First-principles data

Task: estimate the DFT-PBEsol result for Ag2Cr2TiSe6(10-10) surface (space group P-31m, No. 162) (10.8 Å film).
Answer: electronic DOS in a window of about ±0.2 eV centered on the Fermi energy 0.164 states/eV per atom and largest atomic spin magnetic moment 2.844 μ_B